Simulation summary

| Compound | Case | Method | Remark | Core-level Cl 2p3/2 binding energy (from the vacuum level of the adsorbate-free surface, calibrated to one measured line) [eV] |
|---|---|---|---|---|
| clean monoclinic HfO2(001) slab | Cl atom (bonded to B, and to 2 Hf of the surface; one of 2 alike) of intact adsorbed BCl3, coverage 0.95 per nm² | r2SCAN ΔSCF on r2SCAN+rVV10 geometries | its lab check passed, but had no case like this; the surface is metastable, as it has a lower form; at best metastable, as a reacted form is lower; a bond of the surface opens | 205.21 |